First-principles data

HISS predicts that hexagonal Y$_2$TiCu$_6$ (P6/mmm, No. 191) has a computed band gap of 0.00 eV.

WC gives orthorhombic PtPdHgIn (Pmmm, No. 47) (16 GPa) a computed band gap of 0.00 eV.

DFT-HSE06 predicts that tetragonal Ba$_2$ScFeO$_6$ (P4/mmm, No. 123) (↑↑ spin arrangement) has a computed band gap of 0.00 eV.

DFT-HSE06 gives orthorhombic ordered VS$_{0.5}$Se$_{1.5}$ (Pmn2$_1$, No. 31) (-1.5% (001) biaxial strain) a computed band gap of 0.00 eV.

DFT-PBEsol predicts that ZnAl2O4 spinel (Fd-3m) (+4.5% shear strain between [001] and [110]) has a computed band gap of 3.75 eV.

DFT-r2SCAN predicts that hexagonal Ti$_6$IrGa$_2$ (P-62m, No. 189) has a computed band gap of 0.00 eV.

HSE06+D3 gives triclinic C$_{12}$H$_{12}$Sb$_2$S$_2$ (P-1, No. 2) (3 GPa) a computed band gap of 1.70 eV.

DFT-HSE06 predicts that tetragonal HfZrNi$_2$Si$_4$ (P4mm, No. 99) (2 GPa) has a computed band gap of 0.00 eV.

mBJ predicts that monoclinic ordered Hf$_{0.25}$Ti$_{0.75}$O$_2$ (Cm, No. 8) (-2% (100) biaxial strain) has a computed band gap of 3.45 eV.

r²SCAN+SOC gives trigonal LiAcFeH$_6$ (P3m1, No. 156) a computed band gap of 1.09 eV.

DFT-r2SCAN gives trigonal LaGaN$_2$ (P3$_1$21, No. 152) (uniaxial strain ∥ [0001]: -3.6%) a computed band gap of 3.16 eV.

DFT-PBEsol predicts that GaAl3P3As (R3m) has a computed band gap of 1.19 eV.

DFT-HSE06 predicts that Li2SnI4 (P1) (P1 order with 38% unlike pairs) has a computed band gap of 2.21 eV.

PBEsol+DMFT gives cubic perovskite TlNiF$_3$ a computed band gap of 4.86 eV.

DFT-PBEsol predicts that rhombohedral NaCdF$_3$ (R3c, No. 161) (under uniaxial strain of +2% in the [11-20] direction, other dimensions fixed) has a computed band gap of 3.33 eV.

DFT (LDA) predicts that trigonal Ag$_2$AuSn (P3m1, No. 156) (with the lattice vectors of Ag$_2$CuSn) has a computed band gap of 0.00 eV.

PBE0 gives CuAu-ordered CuInS$_2$ (-1.6% (001) biaxial strain) a computed band gap of 1.31 eV. Experiment gives unstrained CuInS2 (chalcopyrite) a band gap of 1.5 eV (direct, rounded value).

HSE12s gives trigonal CdBAsO$_5$ (P3$_1$21, No. 152) a computed band gap of 3.97 eV.

vdW-DF3-opt2 predicts that rhombohedral Zr$_2$TiS$_3$Se$_3$ (R3, No. 146) (uniaxial strain ∥ [11-20]: +1%) has a computed band gap of 0.22 eV.

TM predicts that monoclinic La$_4$As$_2$SbBi (P2/m, No. 10) has a computed band gap of 0.00 eV.

DFT-HSE06 gives orthorhombic BaSrMg$_2$In$_6$ (C222, No. 21) (-4.5% (001) biaxial strain) a computed band gap of 0.00 eV.

SG4 predicts that epsilon-Ti$_2$N (P4$_2$/mnm, No. 136) (ε$_{biax}$ = +2.4% in the (100) plane, all other strains zero) has a computed band gap of 0.00 eV.

DFT (LDA) gives rhombohedral Li$_2$CaAg$_2$As$_2$ (R-3m, No. 166) a computed band gap of 0.00 eV.

HSE06+D3 predicts that C6Cl4O2 (P21/c) (+3% biaxial strain in the (001) plane) has a computed band gap of 2.63 eV.

Hartree-Fock predicts that ThTlLiSe3 (Cmcm) has a computed band gap of 7.94 eV.

vdW-DF2 gives trigonal Nb$_3$SnS$_5$Se$_3$ (P3m1, No. 156) (2 GPa) a computed band gap of 0.00 eV.

optB88-vdW predicts that Pt2Se3 (R-3m) has a computed band gap of 0.00 eV.

DFT-r2SCAN predicts that MnCoGe (Pnma) (+3.38% shear strain between [100] and [001]) has a computed band gap of 0.00 eV.

HSE12s predicts that monoclinic NbMoAs$_4$ (P2/m, No. 10) (shear strain of +0.75% between the [010] and [001] directions) has a computed band gap of 0.00 eV.

rev-vdW-DF2 predicts that triclinic NbI$_5$ (P-1, No. 2) (8 GPa) (remark: doubtful: the gap is so narrow that the bands may be crossed or inverted) has a computed band gap of 0.06 eV. Measurements on NbI5 (phase not stated) at ambient pressure find a band gap of 1.0 eV.

DFT-HSE06 gives orthorhombic KAu$_2$AsO$_4$ (I222, No. 23) a computed band gap of 1.71 eV.

rVV10 predicts that C18H12N6NiS4 (P-1) (at 4 GPa) (remark: doubtful: the cell isn't fully relaxed) has a computed band gap of 0.90 eV.